Calculated properties

Compound; Symmetry; Case; Functional; Remark; Result
cubic SrTiO3; Pm-3m; interstitial Pt; r2SCAN; -; "nearest-neighbour Pt–O distance, charge state +4 1.95 Å; nearest-neighbour Pt–O distance, charge state +3 1.93 Å; nearest-neighbour Pt–O distance, charge state +1 2.07 Å"
wet-etch step in which aqueous F⁻ breaks the Si-N bond of the SiCN cluster model SiF₃-NHSi(CH₃)₃; -; 3 further explicit waters, etchant at 1 mol/L, an alternative to the lowest path found, associative path; ωB97M-V/SMD//B3LYP-D4; "this method missed its lab check; ωB97M-V's Si-N barriers are far below those from measured etch rates"; Gibbs free energy of activation ΔG‡ at 25 °C for the greatest climb from the reactants or any previously reached minimum 56.9 kJ/mol
Mo(211) surface carrying 8.3 adsorbed nitrogen atoms per nm², with no termination before adsorption; -; 0.97 nm² cell; r2SCAN+rVV10; "a rebuilt layer, which a real surface needn't reach; r2SCAN+rVV10's magnetism here may be an artefact"; back bonds broken per computational cell 3
the reaction Rh(C2H4)(acac)* → Rh(acac)* + C2H4* on Rh(100); -; acac: acetylacetonate; RPBE//rev-vdW-DF2; this method puts whole depositions too far uphill; surface reaction energy ΔE, each adsorbate in its own cell 0.36 eV
amorphous In-Ga-Zn-O (In:Ga:Zn = 3:2:1); -; "In atom (bonded to 6 O; 2.58 Å from the defect) at interstitial H (charge +1; as a hydroxyl; nearest metals In at 2.6 Å, In at 2.6 Å, Ga at 2.6 Å, Ga at 2.7 Å and In at 3.0 Å)"; HSE06 on r2SCAN geometries; "such values missed their lab check, which had only other elements; a learned potential made the glass"; nuclear quadrupole interaction constant C_Q(¹¹⁵In) -222 MHz
Mo₃Si; Pm-3n, cubic; Re diffusion via vacancies, on Mo's site, paired with a vacancy of Mo; r2SCAN; not checked against measurements; impurity–vacancy binding energy (positive if attractive) 0.19 eV
surface reaction cyclo[C(CH₂CH₃)(SiI)CHCHCHCH](ads) → EtCp(ads) + SiI(ads) on CoSi₂(110) with mixed Co/Si termination; -; -; harmonic transition-state theory on optB88-vdW//rev-vdW-DF2; "the same calculation in rev-vdW-DF2 missed its lab check on barriers; the barrier may be too low, as DFT didn't follow the whole path"; "base-10 logarithm of the forward reaction rate constant in s⁻¹ at 200 °C 5.5; base-10 logarithm of the forward reaction rate constant in s⁻¹ at 300 °C 6.9; base-10 logarithm of the forward reaction rate constant in s⁻¹ at 400 °C 7.9; log10 of the reverse rate constant in s⁻¹ at 300 °C, per site at unit coverages 4.8"
TaN(10-11) slab; P-62m, hexagonal; ε-phase structure, 17.1 Å slab, relaxed in the 1×1 cell, cut between atomic planes 0.53 Å apart, with N outermost on both sides, for the outermost N atom; r2SCAN; r2SCAN probably overstates the clean faces' magnetism; "atomic displacement along the outward surface normal from the bulk-truncated position -0.11 Å; displacement parallel to the surface from the ideal bulk site 0.10 Å; Bader effective charge Q -1.54 e; minimum N-Ta distance 1.97 Å"
vapor-phase conversion of ZrF₄ and SiCl₃ into ZrF₃ and SiCl₃F by an abstraction mechanism; -; -; transition-state theory with Eckart tunneling on PBE0-D3(BJ)//ωB97X-D3(BJ); not checked against measurements; "decadic logarithm of the reaction rate constant in cm³ per molecule per second at 100 °C in the high-pressure limit -18.8; decadic logarithm of the reaction rate constant in cm³ per molecule per second at 200 °C in the high-pressure limit -17.9; decadic logarithm of the reaction rate constant in cm³ per molecule per second at 300 °C in the high-pressure limit -17.3; decadic logarithm of the reaction rate constant in cm³ per molecule per second at 400 °C in the high-pressure limit -16.9"
Mo₃Al; Pm-3n, cubic; Ag diffusion via vacancies, on Mo's site, paired with a vacancy of Mo, rich limits set by the pure elements or spontaneous vacancies, ignoring other compounds; optB86b-vdW on r2SCAN geometries; "the same calculation in r2SCAN missed its lab check; an upper bound; diffusion in real samples may be far faster"; "Q with thermal equilibrium vacancies (Mo-rich limit) 5.42 eV; Q with thermal equilibrium vacancies (Al-rich limit) 5.12 eV"
Ge(100)-(2×1), with one I on each dimer atom; -; etch step (*Ge)2(*GeI)GeI + Br(g) → (*Ge)2GeIBr + *GeI• (Br• breaking the Ge-Ge dimer bond), 1.28 nm² cell; RPBE//r2SCAN+rVV10; "not checked against measurements; its electronic state is in doubt; other bonds change too; without the halogen atom's spin-orbit coupling"; ΔE_rxn (separated reactants → product, most favourable site found) -0.44 eV
gaseous SO(OH)2; -; name: sulfurous acid; binary-encounter-Bethe (BEB) theory on G0W0 levels//ωB97X-D3(BJ); not checked against measurements; electron energy at the ionization cross section maximum 92 eV
a Ga vacancy near the interface of HfO2 on GaN(0001); -; 6.1 Å into the GaN from interface 1, the Ga face, (0001), of GaN against HfO2, at a site bonded to 4 N; TASK; "one site in one model; a metastable level in HSE06; not converged with the cell's size; the same calculation in HSE06 missed its lab check"; ε(-2/-3) − E_VBM, GaN 1.26 eV
F dopant at the O site of amorphous Ga-Zn-O with cation ratio Ga:Zn = 1:1; -; at an O site originally bonded to Ga at 1.83 Å, Ga at 1.84 Å, Zn at 1.98 Å; DD-PBE0; "a learned potential made the glass; not checked against measurements; one site in one model; includes a lasting rearrangement of the glass"; Fermi level, counted upwards from the conduction band minimum, at which the ion takes two electrons and parts into a neutral O vacancy and a distant ion (charge +1) -0.57 eV
β-Si₃N₄; -; Si-site Tc, charge +1, spin 1, about Cs symmetry, nucleus: Tc with 4 N at 1.83 to 1.92 Å, part of the defect and with the most spin; DD-PBE0 on HSE06 geometries; -; N↑ − N↓ in the atom's Voronoi cell 1.389 electrons
wurtzite Al₀.₇₅Sc₀.₂₅N with oxygen substituted on 6.25% of anion sites and a compensating cation-vacancy concentration of 2.08% of cation sites; -; (0001) film at -3% biaxial strain, one quasi-random Al35Sc12N45O3 cell; r2SCAN+rVV10; -; average first-shell bond length of O 1.861 Å
TiSi; Pnma, orthorhombic; Si-site Rh; RPBE on r2SCAN geometries; not checked against measurements; solution energy of Rh relative to bulk Rh and bulk Si 0.84 eV
hydroxylated hexagonal La2O3(0001), with 10.0 OH per nm²; -; reaction O-H* + HfCp(NMe2)3 → O-Hf(C5H5)(NMe2)2* + HNMe2 (first ligand exchange), 1.20 nm² cell; transition-state theory on rev-vdW-DF2//r2SCAN+rVV10; r2SCAN+rVV10 missed its lab check on barriers; "log_10 k(100 °C) for barrier crossing by the adsorbed reactant (k in s⁻¹) 11.0; log_10 k(200 °C) for barrier crossing by the adsorbed reactant (k in s⁻¹) 11.4; log_10 k(300 °C) for barrier crossing by the adsorbed reactant (k in s⁻¹) 11.8; log_10 k(400 °C) for barrier crossing by the adsorbed reactant (k in s⁻¹) 12.0"
solid Tb(thd)3(C7H10N2) (C7H10N2 has SMILES CN(C)c1ccncc1); -; molecular crystal, space group P21, 2 formula units per primitive cell; rev-vdW-DF2; "this method missed its lab check on differences between like compounds; this functional's sublimation energies depend on the pseudopotentials"; "static sublimation energy without vibrational contributions 218.5 kJ/mol; molar enthalpy of sublimation at T = 298 K, taken as the electronic sublimation energy minus 2RT 213.5 kJ/mol; energy required to separate the crystal into isolated molecules frozen at their crystal geometry 239.9 kJ/mol; negative of the intramolecular strain energy in the crystal -21.5 kJ/mol"
regular As–As bond with 2 extra H near the interface of As-terminated GaAs(001) capped by Al₂O₃; -; 1.0 Å into the GaAs from interface 1, the upper As-terminated (001) face of GaAs against Al2O3; r2SCAN; "one site in one model; this method missed its lab check"; "equilibrium As-H bond length, charge state 0 1.510 Å; ν̃_harm(As-H), charge state 0 2164 cm-1; As-H stretch wavenumber with anharmonic correction, charge 0 2063 cm-1; harmonic As-D stretching-mode wavenumber in the 0 charge state 1541 cm-1; anharmonic ν(As-D), q = 0 1490 cm-1"
cleavage of CH₂C* into CHC* + H* on a D0₂₃ ZrAl₃(110) slab terminated by Al; -; -; rev-vdW-DF2; not checked against measurements; surface reaction energy ΔE, each adsorbate in its own cell 0.55 eV
amorphous oxide of In and Zn in the atomic ratio 1:2; -; "O atom (bonded to 2 In and 2 Zn; 3.50 Å from the defect) at interstitial H (charge -1; as a hydroxyl; nearest metals Zn at 2.3 Å, Zn at 2.4 Å, In at 2.8 Å, Zn at 3.0 Å and In at 3.0 Å)"; r2SCAN; "not checked against measurements; a learned potential made the glass; it may ionize in a larger cell; metals trap two of the electrons, and in HSE06 such forms are almost never as stable as charge +1; without the cell's charged background, about 0.2 eV higher per unit of positive charge; with the core hole its sign may differ"; "initial-state O 1s core-level binding energy shift relative to the O average in the defect-free film 0.29 eV; initial-state O 1s core-level binding energy shift relative to the same atom in the defect-free structure -0.03 eV"
amorphous In-Ga oxide (In:Ga = 1:2); -; "O atom (bonded to 2 In and 1 Ga; 3.09 Å from the defect) at interstitial H (charge -1; as a hydroxyl; nearest metals Ga at 2.4 Å, In at 2.8 Å, Ga at 2.9 Å, Ga at 3.1 Å and Ga at 3.4 Å)"; LAK on r2SCAN geometries; "such values missed their lab check; a learned potential made the glass; metals trap two of the electrons, and in HSE06 such forms are almost never as stable as charge +1"; oxygen-17 quadrupolar coupling C_Q 5.77 MHz
substrate-free Hf₀.₅Zr₀.₅O₂ film 6 cation layers thick, cut parallel to the (001) plane of the monoclinic P21/c crystal; -; Hf and Zr in alternate planes, with 3 H2O taken up on each face per 27 Å² cell; PBEsol on r2SCAN+rVV10 geometries; "not checked against measurements; some molecules are loosely bound and turn easily; sensitive to the arrangement of H"; magnitude of the vacuum potential step across the slab 1.14 eV
outdiffusion of fluorine at the TaSi₂(10-12) surface with Si termination; -; the most weakly bound atom of an adsorbed layer of 9.8 F atoms/nm² (10 per cell), with the others left on the surface, from its most stable site up to 2.15 Å deep to that on the surface; BEEF-vdW on rescaled rev-vdW-DF2 geometries; "not checked against measurements; the layer reconstructs the surface, and other reconstructions may be lower; metastable, as a structure with a displaced host atom lies over 1 eV lower; the saddle leads to a state with another adatom moved"; overall ΔE‡ (no ZPE correction) 0.16 eV
baddeleyite-type HfO₂; -; pair made of Hf-site Y and Hf-site Nb, charge -1, spin 1/2, about C1 symmetry, nucleus: Nb with 7 O at 2.00 to 2.26 Å, part of the defect and with the most spin; HSE06; "transition-metal guests' couplings missed their lab check; much of the isotropic part may be the PAW potential's error; the PAW potential put a test molecule's isotropic part far off; the orbital term is left out, and may be large"; "⁹³Nb principal hyperfine coupling constant of smallest magnitude -75.3 MHz; intermediate-magnitude ⁹³Nb A-tensor eigenvalue -239 MHz; ⁹³Nb principal hyperfine coupling constant of largest magnitude -448 MHz; core-polarisation contribution to A_iso(⁹³Nb) -48.9 MHz"
reaction 5 TiI4(g) + 29/3 SiH3CH3(g) → Ti5Si3(s) + 20/3 SiI3CH3(g) + 13 H2(g) + 3 CH4(g); -; -; RPBE//rev-vdW-DF2; this method missed its lab check, putting depositions too far uphill; "ΔE_elec of reaction 2.10 eV; ΔG at 200 °C with each gas at 1 bar -1.41 eV; ΔG at 300 °C with each gas at 1 bar -2.08 eV; ΔG at 400 °C with each gas at 1 bar -2.79 eV"
N on O's site with added H near the interface of amorphous Al2O3 on amorphous In3GaZn2O8; -; 6.9 Å into the amorphous In3GaZn2O8 from interface 1; r2SCAN; "one site in one model; includes a wider rearrangement of the stack; an unsure charge correction; its depth differs with its charge; not checked against measurements"; energy change on passivation, atoms exchanged with H₂ molecules, Fermi level at midgap of amorphous In₃GaZn₂O₈ (negative if exothermic) -1.78 eV
Ru(10-10) surface carrying 4.4 adsorbed chlorine atoms per nm², with no termination before adsorption; -; reaction HCl(g) → Cl(surface) + 1/2 H2(g), 0.92 nm² cell; r2SCAN+rVV10; "this method missed its lab check; its electronic state is in doubt; r2SCAN+rVV10's magnetism here may be an artefact"; average reaction energy from zero to this coverage -1.89 eV
corundum (Al₂O₃); -; pair made of Cu at an interstitial site and Al-site Zn, charge +1, spin 1/2, about C1 symmetry, nucleus: O with 3 Al at 1.86 to 2.07 Å, 1 Cu at 1.95 Å and 1 Zn at 2.13 Å, 1.95 Å from the atom with the most spin; HSE06; -; "isotropic hyperfine parameter a for ¹⁷O -34.8 MHz; anisotropic ¹⁷O hyperfine coupling constant b (A∥ = a + 2b) -15.4 MHz; N↑ − N↓ in the atom's Voronoi cell 0.080 electrons; atomic s spin population ρs (PAW sphere) 0.005 electrons; net p-electron spin within the atom's projector augmented-wave sphere 0.070 electrons"
OH/4H-SiC(0001) (1 ML, Si on-top sites); -; band of the O-H stretch of weakly hydrogen-bonded OH bonded to Hf and Si (one mode per cell) at the reacting site after the step O-H* + HfCl4 → O-HfCl3* + HCl, 1.0 nm² cell; rev-vdW-DF2; "not checked against measurements; an idealized termination; the product may have lower forms"; out-of-plane IR intensity per cell 1.1 km/mol
gas-phase oxidative-addition pathway from CoH(PF₃)₃ + Si₂H₆ to CoH(SiH₃)₂(PF₃)₃; -; -; ωB97M-V//ωB97X-D3(BJ); this method missed its lab check on transition metals' reaction enthalpies; "enthalpy of reaction at 298 K -153.3 kJ/mol; reaction Gibbs energy ΔrG at 100 °C and 1 bar -82.3 kJ/mol; reaction Gibbs energy ΔrG at 200 °C and 1 bar -63.3 kJ/mol; reaction Gibbs energy ΔrG at 300 °C and 1 bar -44.5 kJ/mol; reaction Gibbs energy ΔrG at 400 °C and 1 bar -25.8 kJ/mol"